Calculated properties

formula  case  functional  remark  result
hydroxylated hexagonal La2O3(0001), with 10.0 OH per nm²  etch step *La + *OH + HF(g) → *La-F + H2O(g) (HF turning OH into H2O), 1.20 nm² cell  HSE06-D3(BJ)//r2SCAN+rVV10  the saddle covers only a later part of the step; the surface has many forms, and lower ones may exist; the surface is metastable, as it has a lower form  calculated gap of the thin slab with its surface states (at the transition state) 4.59 eV
GaN(101̄0) with each topmost Ga capped by one OH and each topmost N by one H  etch step *Ga + *NH + HF(g) + H2O(g) → *Ga-F + *NH-H + H2O(g) (HF splitting its H-F bond over Ga and NH, with H2O as the proton's relay), 0.99 nm² slab model  HSE06-D3(BJ)//r2SCAN+rVV10  -  calculated gap of the thin slab with its surface states (before the step) 3.84 eV; highest occupied level of the slab (before the step, relative to vacuum) -7.14 eV; lowest unoccupied level of the slab (before the step, relative to vacuum) -3.30 eV